First-principles data

| crystal | space group | system | theory | remark | result |
|---|---|---|---|---|---|
| La₂AgSi₃ | P-6m2 | - | GGA-PBEsol | - | lowest optical phonon at the zone centre (negative if imaginary) 103.2 cm⁻¹; resistivity from phonons at 300 K (in the basal plane) 39.40 μΩ cm; resistivity from phonons at 300 K (along c) 223.6 μΩ cm; electrons' mean free path at 300 K 3.402 nm |
| WRu | Pm-3m | at the lattice parameters of TiRu | v2-sregTM | doubtful | net moment 0.4 μB/atom |
| La₃YCo₄ | Imm2 | - | GGA-PBEsol | - | energy of formation -0.1 eV/atom |
| Cs₃RbCu₂As₂ | Pm | - | r²SCAN | - | volume 34 Å³/atom |
| CaHg₂Zn₂Te₅ | R3m | - | PET-MAD-S 1.6 (machine-learned potential) | - | energy of formation -0.6 eV/atom |
| BaAu₂GaGe | I-4m2 | (110)-plane biaxial strain: -2.25% | HSE | - | volume 23 Å³/atom |
| Ca₄ZnSe₅ | I-4m2 | - | r²SCAN | - | static permittivity 7 |
| strontium hexafluorosilicate | Fm-3m | - | N12 | - | computed smallest direct gap 7.891 eV |
| Mo₃Co₂Ni | P-6m2 | - | SevenNet-0 (machine-learned potential) | - | lowest optical phonon at the zone centre (negative if imaginary) 59.45 cm⁻¹ |
| GeSi3C4 | P-4m2 | -3% uniaxial strain along [001] | r²SCAN | without LO-TO splitting | top optical phonon 913 cm-1 |
| Sc₃Sb₂Te | Immm | - | r²SCAN+SOC | - | density of states within about 0.4 eV of the Fermi level 0.441 states/eV per atom |
| LiS₈ | P-1 | P = 3 GPa | rVV10 | - | lattice constant a 5.052 Å; lattice constant b 6.304 Å; lattice constant c 6.189 Å; density 2.480 g/cm³; mean distance to the nearest neighbour 1.980 Å; shortest distance from S to its first shell of neighbours 1.914 Å |